DFT results

Crystal, Space group, System, Functional, Effective mass of electrons [m_e]
LuNbO4, I41/amd, -, GGA-PBEsol, 1.00
wurtzite MgTe, -, -, GGA-PBEsol, 0.17
rock-salt LiCl, Fm-3m, +1.5% biaxial strain in the (110) plane, PBE+D4, 0.46
CdP2, I4122, +4.5% shear strain between [110] and [001], GLLB-SC, 0.31
AlLa5O9, P3m1, -, GGA-PBE, 0.89
LiAgTaNbO6, R3, -, GGA-PBE, 1.32
InAlN2O8, C2, -, revPBE, 0.67
CdO2Sn, P4mm, -, DFT-LDA, 0.35